Simulation summary

When a surface Ir atom (bonded to 9 Ir, and to N of the adsorbate; 0.1 Å above the adsorbate-free surface's top heavy atom) beside intact adsorbed NMe3 on clean Ir(111) surface (θ = 0.98 nm⁻²) is calculated with r2SCAN on r2SCAN+rVV10 geometries, the Bader charge on Ir in the ground state is 0.10 e and the Bader atomic charge q(Ir) in the core-hole final state, hole charge counted is -0.06 e.